rev-vdW-DF2//r²SCAN+rVV10 predicts that the etch step (*O)3Si(OH) + HF(g) + HF(g) → (*O)2SiF(OH) + *OH + HF(g) (HF breaking the Si-O back bond, with a second HF as the proton's relay) on amorphous SiO2 surface with an OH density of 4.1 nm⁻² (initial Si site coordination: 4 O at 1.59/1.61/1.64/1.65 Å, A_cell = 1.45 nm²) (remark: r2SCAN+rVV10 missed its lab check on barriers; one patch of a glass that a learned potential made; one site of one small amorphous model; the saddle covers only part of the step; the surface is metastable, as it has a lower form) has a forward activation barrier starting from the adsorbed reactant of 1.15 eV, a transition-state energy relative to the separated reactants of -0.09 eV and a reverse activation energy from the adsorbed products of 0.28 eV.
ωB97M-V//r²SCAN+rVV10 predicts that the reaction SnH3* → SnH* + H2(g) (elimination from an adsorbed fragment; the group's H leaves with one of its own H atoms) at two bonded surface atoms (Si-SnH3 and Si-H) on Si(110) surface with its remaining dangling bonds terminated by H (1.25 nm² supercell) (remark: not checked against measurements; a higher saddle may lie on the way; the surface rearranged as it relaxed) has a forward activation energy of 1.59 eV and a reverse activation energy from the adsorbed products of 1.04 eV.